Calculated properties

Formula; Space group; Method; Result
Na2Ag2NpS4; C2/m; r²SCAN; "effective mass of holes in the b direction 0.64 m₀; effective mass of holes at 12° to the a-axis 2.3 m₀; effective mass of holes at 12° to the ab-plane normal 6.5 m₀"
Tl2LaCeSe4; P2/m; r2SCAN+rVV10; effective mass of holes in the b direction 34 m₀
DyMnO3 (dysprosium manganite); P6_3cm; r2SCAN+U; "ab-plane hole mass 4.8 m₀; hole eff. mass (c direction) 18 m₀"
NH4Fe(HCO2)Cl2; C2/c; r2SCAN+U+rVV10; hole eff. mass (c direction) 11 m₀
SnS2 (tin disulfide); R-3m; r2SCAN+rVV10; "ab-plane hole mass 3.8 m₀; hole eff. mass (c direction) 0.57 m₀"
C4H14I6N2Pb; P2_1/c; r2SCAN+rVV10; "effective mass of holes in the b direction 0.57 m₀; m* of holes at 3° from the c-axis 0.64 m₀; m* of holes at 3° from the normal to (100) 2.0 m₀"
C6H11Cl3O2; P2_1; r2SCAN+rVV10; "effective mass of holes in the b direction 11 m₀; effective mass of holes at 18° to the a-axis 14 m₀; effective mass of holes at 18° to the ab-plane normal 29 m₀"
InClF2; P4_2/mnm; r²SCAN; ab-plane hole mass 1.6 m₀
Li2CaBr4; C2/m; r2SCAN+rVV10; "m* of holes at 3° from the normal to (100) 0.74 m₀; effective mass of holes in the b direction 2.0 m₀; m* of holes at 3° from the c-axis 6.4 m₀"
RbTl(CO3)2; C2/c; r²SCAN; "effective mass of holes in the b direction 1.6 m₀; effective mass of holes at 2° to the a-axis 2.1 m₀; effective mass of holes at 2° to the ab-plane normal 46 m₀"
CaTiO3 (calcium titanate); P4mm; r²SCAN; "ab-plane hole mass 1.0 m₀; hole eff. mass (c direction) 14 m₀"
GeTa2O6; Cc; r²SCAN; "effective mass of holes at 44° to the ab-plane normal 1.1 m₀; effective mass of holes at 44° to the a-axis 4.4 m₀; effective mass of holes in the b direction 8.7 m₀"
VCrAl; C2/m; r²SCAN; "effective mass of holes in the b direction 1.5 m₀; m* of holes at 5° from the normal to (100) 2.0 m₀; m* of holes at 5° from the c-axis 6.1 m₀"
CmVO4; I4_1/amd; r²SCAN; "ab-plane hole mass 20 m₀; hole eff. mass (c direction) 5.2 m₀"
Na3AlSe3; P2_1/c; r2SCAN+rVV10; "effective mass of holes at an angle of 15° to [10−1] 1.4 m₀; effective mass of holes at an angle of 26° to [101] 2.7 m₀; effective mass of holes in the b direction 4.9 m₀"
Na2LiGaAs2; Cmce; r²SCAN; "hole eff. mass (c direction) 0.42 m₀; a-axis hole mass mh,a 0.44 m₀; effective mass of holes in the b direction 2.3 m₀"